Calculated properties

* Fe2Ni5Pd5 in Pmm2, Pmm2 order with 67% unlike pairs: BEEF-vdW magnetic moment per atom 0.92 Bohr magnetons per atom
* tetragonal Sc5PSe4 in I4/m, tetragonal, uniaxially strained by +1.6% along [100]: PBEsol density of states N(E) averaged over approximately EF ± 0.2 eV 0.513 states/eV per atom, E(ε) − E(0) 2.068 meV/atom, σ (uniaxial, tension positive) 2.143 GPa
* orthorhombic C4H6O2 in Fdd2, orthorhombic, external pressure of 4 GPa: HSE06+D3 calculated band gap Eg 6.18 eV
* tetragonal ZnHf4In5 in P4/mmm, tetragonal: r2SCAN calculated density 10.67 g/cc, average nearest-neighbour interatomic distance 3.068 Å, lattice parameter a 3.128 Å, length of lattice vector c 21.52 Å, Hf-site bond length averaged over the 12 nearest neighbours 3.121 Å
* ReTe2 in Pa-3: LDA (remark: doubtful: it includes the strain energy of another functional's geometry) ΔE relative to 2H -2.21 meV/atom
* triclinic C12H36Cl12O6S6Tc3 in P-1, triclinic: vdW-DF-cx magnetic moment per atom 0.12 Bohr magnetons per atom
* orthorhombic Ti3TaC3 in Cmcm, orthorhombic: r2SCAN volume per atom 11.6 Å3/atom
* triclinic C22H15Br2O6P in P1, triclinic: HSE06+D3(BJ) calculated band gap Eg 4.34 eV
* rhombohedral C5N4 in R3c, rhombohedral, (11-20) plane strained biaxially by +1%: r²SCAN+D3(BJ) median optical transition energy 8.573 eV
* trigonal PdV7Ge4 in P-3m1, trigonal: optPBE-vdW (remark: doubtful: it includes the strain energy of another functional's geometry) E_form -0.19 eV/atom
* Cd2Pb2Se3Te in P3m1, on the lattice of Cd2Hg2Se3Te: PBE0 onset of the high-absorption region (α ≥ 10/μm) 2.914 eV, reflectivity R(λ = 589 nm) 23.52 %, real part of the complex refractive index at 589 nm 2.883, extinction coefficient k at 589 nm 0.000, real part of the complex refractive index at 193 nm 2.294, extinction coefficient k at 193 nm 2.187
* monoclinic Nb2Mo5 in C2/m, monoclinic: HSE06 Debye temperature from elastic constants 447.4 K